With r2SCAN, we obtain for HfNb3Fe8 in P3m1 a Hf 5d orbital occupancy per atom of 3.2, a Hf 5d-band center vs. EF (occupied states) of -2.55 eV, a Nb 4d orbital occupancy per atom of 4.3, a Nb 4d-band center vs. EF (occupied states) of -2.34 eV, a Fe 3d orbital occupancy per atom of 6.7 and a Fe 3d-band center vs. EF (occupied states) of -2.67 eV.